DFT results

1. an NbOI2-type monolayer of NbOI2, at +4% biaxial strain, relaxed from a polar start: r2SCAN (remark: not checked against measurements) valence band maximum with respect to the top-surface vacuum level -5.481 eV, CB edge position vs. top vacuum level -4.070 eV
2. bilayer of α-In2Se3-type In2Te3 (fourfold side down) on α-In2Se3-type In2Te3 (fourfold side up) in AcBbA BaAcB stacking, site letters run upward through the stack, cations lowercase and anions uppercase: rev-vdW-DF2 with spin-orbit coupling (remark: not checked against measurements) Γ-point valence band edge referenced to the upper vacuum level -5.467 eV, VBM weight on layer 1 from the bottom 50 %, VBM weight on layer 2 from the bottom 50 %, Γ-valley conduction band edge Ec relative to the vacuum level on the upper side -5.187 eV, CBM weight on layer 1 from the bottom 50 %, CBM weight on layer 2 from the bottom 50 %
3. stack of two α-In₂Se₃-type Al₂Te₃ quintuple layers in the AbBcA BaCcB configuration with their tetrahedrally coordinated sides at the outer surfaces, site letters run upward through the stack, cations lowercase and anions uppercase: optB86b-vdW (remark: not checked against measurements) valence band maximum with respect to the top-surface vacuum level -4.329 eV, CB edge position vs. top vacuum level -3.570 eV
4. a bilayer of ZrSSe (Se-Zr-S from the bottom) on PtSe2 in AbC BcA stacking, sites lettered from the bottom, anions in capitals, strained to a common lattice: rev-vdW-DF2 (remark: not checked against measurements) valence band maximum with respect to the top-surface vacuum level -5.775 eV, CB edge position vs. top vacuum level -5.342 eV
5. a parallel bilayer of CdI2-type ZnCl2 on PtS2 in AbC AbC stacking, sites lettered from the bottom, anions in capitals, strained to a common lattice: LDA (remark: not checked against measurements) valence band maximum with respect to the top-surface vacuum level -6.213 eV, CB edge position vs. top vacuum level -4.474 eV
6. bilayer of GaSe-type GaInSe2 (Se-In-Ga-Se from the bottom) on GaSe-type GaInSe2 (Se-Ga-In-Se from the bottom) in AbbA BccB stacking, site letters run upward through the stack, cations lowercase and anions uppercase: LDA (remark: not checked against measurements) valence band maximum with respect to the top-surface vacuum level -5.598 eV, CB edge position vs. top vacuum level -4.520 eV
7. WSe₂ multilayer of 6 layers stacked AbA CaC AbA BcB AbA BcB, site letters run upward through the stack, cations lowercase and anions uppercase: LDA (remark: not checked against measurements) valence band maximum with respect to the top-surface vacuum level -5.101 eV, CB edge position vs. top vacuum level -4.163 eV
8. bilayer of GaSe-type GaInS2 (S-Ga-In-S from the bottom) on HfSe2 in AbC BaaB stacking, registry given bottom first, anions in caps, strained to a shared lattice constant a: LDA (remark: not checked against measurements) valence band maximum with respect to the top-surface vacuum level -5.992 eV, CB edge position vs. top vacuum level -5.747 eV
9. bilayer of GaSe-type GaInS2 (S-Ga-In-S from the bottom) on ZrS2 in AbC BccB stacking, registry given bottom first, anions in caps, strained to a shared lattice constant a: rev-vdW-DF2 with spin-orbit coupling (remark: not checked against measurements) VBM relative to the vacuum level above (at 0.21 of the way from Γ to K) -6.697 eV, VBM weight on layer 1 from the bottom 16 %, VBM weight on layer 2 from the bottom 84 %, energy of the conduction band bottom at M with the top-side vacuum level set to zero -5.793 eV, CBM weight on layer 1 from the bottom 99 %, CBM weight on layer 2 from the bottom 1 %
10. double-layer WSSe with AbA BcB stacking order and S-terminated outer surfaces (planes S, W, Se, Se, W, S), strain: +4% biaxial, stacking order: bottom → top, anions: uppercase: optB86b-vdW (remark: not checked against measurements) valence band maximum with respect to the top-surface vacuum level -5.631 eV, CB edge position vs. top vacuum level -4.857 eV
11. 0°-aligned MgCl₂ bilayer with AbC-BcA stacking order, site letters run upward through the stack, cations lowercase and anions uppercase: optB86b-vdW (remark: not checked against measurements) valence band maximum with respect to the top-surface vacuum level -8.295 eV, CB edge position vs. top vacuum level -2.441 eV
12. monolayer TiOBr₂ (NbOI₂ type), polar initial guess, then relaxed: HSE06 on r2SCAN+rVV10 geometries (remark: not checked against measurements) Γ-point valence band edge referenced to the upper vacuum level -7.543 eV, Γ-valley conduction band edge Ec relative to the vacuum level on the upper side -4.940 eV
13. AbBcBbA BcCaCcB-stacked bilayer WSi₂N₄ with parallel layer orientation, strain: +2% biaxial, stacking order: bottom → top, anions: uppercase: r2SCAN+rVV10 (remark: not checked against measurements) Γ-point valence band edge referenced to the upper vacuum level -4.855 eV, VBM weight on layer 1 from the bottom 95 %, VBM weight on layer 2 from the bottom 5 %, conduction band edge at K with respect to the vacuum level above the slab -3.280 eV, CBM weight on layer 1 from the bottom 0.00 %, CBM weight on layer 2 from the bottom 100 %
14. double-layer MoSSe with AbA BcB stacking order and Se-terminated outer surfaces (planes Se, Mo, S, S, Mo, Se), strain: -4% biaxial, stacking order: bottom → top, anions: uppercase: r2SCAN+rVV10 (remark: not checked against measurements) Γ-point valence band edge referenced to the upper vacuum level -5.182 eV, VBM weight on layer 1 from the bottom 48 %, VBM weight on layer 2 from the bottom 52 %, E_CBM at wave vector 0.53 × ΓK w.r.t. the vacuum above the top surface -3.837 eV, CBM weight on layer 1 from the bottom 59 %, CBM weight on layer 2 from the bottom 41 %
15. a parallel bilayer of CdI2-type ZnBr2 on HfSe2 in AbC BcA stacking, sites lettered from the bottom, anions in capitals, strained to a common lattice: r2SCAN+rVV10 (remark: not checked against measurements) Γ-point valence band edge referenced to the upper vacuum level -5.822 eV, VBM weight on layer 1 from the bottom 100 %, VBM weight on layer 2 from the bottom 0.00 %, energy of the conduction band bottom at M with the top-side vacuum level set to zero -4.929 eV, CBM weight on layer 1 from the bottom 100 %, CBM weight on layer 2 from the bottom 0.00 %
16. a 5-layer stack of MoSe2 in AbA CaC BcB CaC AbA stacking, sites lettered from the bottom, anions in capitals: HSE06 on r2SCAN+rVV10 geometries (remark: not checked against measurements) Γ-point valence band edge referenced to the upper vacuum level -5.480 eV, VBM weight on layer 1 from the bottom 8 %, VBM weight on layer 2 from the bottom 27 %, VBM weight on layer 3 from the bottom 31 %, VBM weight on layer 4 from the bottom 27 %, VBM weight on layer 5 from the bottom 8 %
17. monolayer GaSe-type AlSe on a polar monolayer of CuInP2Se6, √3×√3 on 1×1 cells, rotated by 30°, the polar layer strained to fit, the polar layer's dipole away from GaSe-type AlSe, which lies on its side without the Cu: rev-vdW-DF2 (remark: not checked against measurements) valence band maximum with respect to the top-surface vacuum level -5.904 eV, CB edge position vs. top vacuum level -5.029 eV
18. bilayer of HfSSe (S-Hf-Se from the bottom) in AbC AbC stacking, site letters run upward through the stack, cations lowercase and anions uppercase: LDA (remark: not checked against measurements) valence band maximum with respect to the top-surface vacuum level -5.805 eV, CB edge position vs. top vacuum level -5.393 eV
19. single-layer SnS-type PbGeS₂ with upper Ge/S and lower Pb/S atoms, polar initial guess, then relaxed: r2SCAN+rVV10 (remark: not checked against measurements; another form is lower than the polar one) E_VBM − E_vac,above at k = 0.80·ΓX -5.478 eV, conduction band edge at Y with respect to the vacuum level above the slab -3.937 eV
20. bilayer of ZrSSe (Se-Zr-S from the bottom) on SnS₂ in AbC AcB stacking, registry given bottom first, anions in caps, strained to a shared lattice constant a: HSE06 on r2SCAN+rVV10 geometries (remark: not checked against measurements) Γ-point valence band edge referenced to the upper vacuum level -6.338 eV, VBM weight on layer 1 from the bottom 0.00 %, VBM weight on layer 2 from the bottom 100 %, energy of the conduction band bottom at M with the top-side vacuum level set to zero -5.091 eV, CBM weight on layer 1 from the bottom 26 %, CBM weight on layer 2 from the bottom 74 %
21. PtSSe monolayer on a GaS monolayer in AbbA BcA stacking, with PtSSe ordered S-Pt-Se from the bottom, registry given bottom first, anions in caps, strained to a shared lattice constant a: LDA (remark: not checked against measurements) valence band maximum with respect to the top-surface vacuum level -5.334 eV, CB edge position vs. top vacuum level -4.239 eV
22. a bilayer of GaSe-type Ga2SeTe (Se-Ga-Ga-Te from the bottom) on SnSe2 in AbC BccB stacking, sites lettered from the bottom, anions in capitals, strained to a common lattice: rev-vdW-DF2 with spin-orbit coupling (remark: not checked against measurements; rough, as the gap is nearly or fully closed) Γ-point valence band edge referenced to the upper vacuum level -4.802 eV, VBM weight on layer 1 from the bottom 0.00 %, VBM weight on layer 2 from the bottom 100 %, energy of the conduction band bottom at M with the top-side vacuum level set to zero -4.894 eV, CBM weight on layer 1 from the bottom 94 %, CBM weight on layer 2 from the bottom 6 %
23. a bilayer of boron phosphide on WSSe (S-W-Se from the bottom) in AbA Cb stacking, sites lettered from the bottom, anions in capitals, strained to a common lattice: LDA (remark: not checked against measurements) valence band maximum with respect to the top-surface vacuum level -5.038 eV, CB edge position vs. top vacuum level -4.572 eV
24. parallel AbC BcA-stacked bilayer PbCl₂ (CdI₂-type), site letters run upward through the stack, cations lowercase and anions uppercase: optB86b-vdW (remark: not checked against measurements) valence band maximum with respect to the top-surface vacuum level -7.442 eV, CB edge position vs. top vacuum level -4.382 eV